normal spinel nickel aluminate
functional: DFT (PBEsol)
maximum site-projected spin moment: 1.531 Bohr magnetons
VRH Poisson's ratio: 0.380

SrPuO<sub>4</sub> (R-3m)
functional: MS-B86bl
maximum site-projected spin moment: 2.541 Bohr magnetons